With rev-vdW-DF2, we obtain for Janus WSSe (S-W-Se from bottom to top) on monolayer MoSe₂ with AbA CaC stacking (stacking notation starts at the bottom, capitals mark anions, common in-plane lattice imposed on the layers) (remark: not checked against measurements) an electrostatic potential step (vacuum above minus below) of 720.1 mV, an interlayer shear mode of rigid layers of 16.2 cm-1 and an interlayer breathing mode of rigid layers of 28.7 cm-1.
With optB86b-vdW, we obtain for a bilayer of GaSe-type Ga2SSe (Se-Ga-Ga-S from the bottom) on H-MoTe2 in AbA BccB stacking (stacking notation starts at the bottom, capitals mark anions, common in-plane lattice imposed on the layers) (remark: not checked against measurements) an electrostatic potential step (vacuum above minus below) of -245.5 mV, an interlayer shear mode of rigid layers of 15.3 cm-1 and an interlayer breathing mode of rigid layers of 26.0 cm-1.
With HSE06-D3(BJ) on r2SCAN+rVV10 geometries, we obtain for 3-layer GaS with AbbA BccB CaaC stacking (sites labeled bottom to top, uppercase for anions and lowercase for cations) (remark: not checked against measurements) an electrostatic potential step (vacuum above minus below) of -13.6 mV and an out-of-plane 2D polarization (positive upward) of -0.120 pC/m.
Calculations on a 5-layer stack of WS2 in AbA BcB AbA BaB AcA stacking (sites lettered from the bottom, anions in capitals) with HSE06-D3(BJ) on r2SCAN+rVV10 geometries (remark: not checked against measurements) yield an electrostatic potential step (vacuum above minus below) of -47.4 mV and an out-of-plane 2D polarization (positive upward) of -0.420 pC/m.
With optB86b-vdW, we obtain for a parallel bilayer of InSe in AbbA BccB stacking (at +4% biaxial strain, sites lettered from the bottom, anions in capitals) (remark: not checked against measurements) an electrostatic potential step (vacuum above minus below) of 21.6 mV, an interlayer shear mode of rigid layers of 14.7 cm-1, an interlayer breathing mode of rigid layers of 24.2 cm-1 and a mean electrostatic potential at the upper layer's atoms minus the lower's of 19.4 mV.
With HSE06-D3(BJ) on r2SCAN+rVV10 geometries, we obtain for 4L MoSe₂ (AbA BaB AbA BaB) (sites labeled bottom to top, uppercase for anions and lowercase for cations) (remark: not checked against measurements) an electrostatic potential step (vacuum above minus below) of 0.0 mV and an out-of-plane 2D polarization (positive upward) of 0.000 pC/m.
With HSE06-D3(BJ) on r2SCAN+rVV10 geometries, we obtain for a 3-layer MoS₂ slab with the stacking sequence AbA BcB CaC (sites labeled bottom to top, uppercase for anions and lowercase for cations) (remark: not checked against measurements) an electrostatic potential step (vacuum above minus below) of -101.0 mV and an out-of-plane 2D polarization (positive upward) of -0.894 pC/m.
With HSE06-D3(BJ) on r2SCAN+rVV10 geometries, we obtain for an antiparallel PtSe₂/HfSe₂ heterobilayer with AbC BaC stacking (PtSe₂ on top) (stacking notation starts at the bottom, capitals mark anions, common in-plane lattice imposed on the layers) (remark: not checked against measurements) an electrostatic potential step (vacuum above minus below) of -159.5 mV.